Simulation summary

Q: What does r2SCAN give for Mg₂Ir₅ZnB₂ in #127?
A: The vibrational free energy at 50 K is 44 meV per atom, the vibrational free energy at 100 K is 41 meV per atom, the vibrational free energy at 200 K is 26 meV per atom, the vibrational free energy at 298 K is 1 meV per atom, the vibrational free energy at 600 K is -116 meV per atom and the vibrational free energy at 1000 K is -329 meV per atom.